DFT results

- bare Cu(111), ordered monolayer of the thiol C6H5F9S (R-SH → RS* + ½ H2, R = 1H,1H,2H,2H-perfluorohexyl), 3.04 molecules per nm², 1 per cell: rev-vdW-DF2 (remark: this kind of calculation missed its lab check; without the metal adatoms that real thiolates bind; such tilts were far too large) tilt of the tails from the surface normal 50 degrees